Calculated properties

Pa-3 RuS2(100) on Fm-3m NaCl(100) / r2SCAN+rVV10 with HSE06 band edges / valence offset (film less substrate) 2.93 eV / conduction offset (film less substrate) -2.01 eV